## tetragonal Sr4Bi2O (I4mm, No. 107)
r2SCAN, at 0 K, by one route results
spontaneous polarisation: 6.4 μC/cm²

## AgZn2GaSe4 (I-42m)
r2SCAN, at 0 K, by one route results
spontaneous polarisation: 0 μC/cm²

## rhombohedral K2TlGdI6 (R3, No. 146)
r2SCAN+rVV10, at 0 K, by one route results
spontaneous polarisation: 0.8 μC/cm²

## CuMg2AlSe4 (I-42m)
r2SCAN, at 0 K, by one route results
spontaneous polarisation: 0 μC/cm²

## orthorhombic Gd3AlO6 (Cmc21, No. 36)
r2SCAN+rVV10, at 0 K, by one route results
spontaneous polarisation: 29.7 μC/cm²

## Lu3AlO6 (Cmc21)
r2SCAN+rVV10, at 0 K, by one route results
spontaneous polarisation: 36.9 μC/cm²

## rhombohedral BiAlO3 (R3c, No. 161)
r2SCAN, at 0 K, by one route results
spontaneous polarisation: 93.0 μC/cm²